DFT results

Crystal & Symmetry & Method & Result \\
\hline
Ga$_4$AlP$_5$ & R3m, No. 160 & PET-OMat-S+D3(BJ) (machine-learned potential) & Hill shear modulus 50.11 GPa; E$_{VRH}$ 125.2 GPa; C11 159.5 GPa; C12 50.65 GPa; C13 39.85 GPa; C33 170.0 GPa \\
InGaPSb & Pmm2 & LDA & Hill shear modulus 32.19 GPa; E$_{VRH}$ 82.27 GPa; Poisson's ratio (Voigt–Reuss–Hill average) 0.278; empirical Vickers hardness estimate 4.860 GPa; longitudinal sound velocity v$_l$ (polycrystalline) 4.428 km/s; polycrystalline transverse sound velocity 2.456 km/s \\
Mg$_2$Zn$_2$S$_3$Se & P3m1, No. 156 & MACE-MPA-0 (machine-learned potential) & Hill shear modulus 24.01 GPa; E$_{VRH}$ 63.41 GPa; C11 93.81 GPa; C12 45.84 GPa; C13 37.03 GPa; C33 102.7 GPa \\
ThInTe & P4/nmm, No. 129 & PET-OMat-S (machine-learned potential) & Hill shear modulus 29.46 GPa; E$_{VRH}$ 76.70 GPa; C11 95.90 GPa; C12 68.67 GPa; C13 44.08 GPa; C33 83.67 GPa \\